First-principles data

Calculations on the trigonal WAlN2(11-20) surface (No. 156) (d_slab = 6.0 Å) with DFT (PBEsol) yield an electron affinity of 3.9 eV.